Calculated properties

## CsCl-type MnPd, substitutional cobalt impurity at the manganese site, 1 in 16
PBE results
density of states within about 0.4 eV of the Fermi level: 0.691 states/eV per atom
spin polarisation near the Fermi level: 16.81 %
net spin moment of the cell: 2.987 μB
largest spin moment on one atom: 3.906 μB

## Sn₃Ge₈C (space group #6), neutral interstitial hydrogen, 24-atom cell
r2SCAN results
density of states within about 0.4 eV of the Fermi level: 0.151 states/eV per atom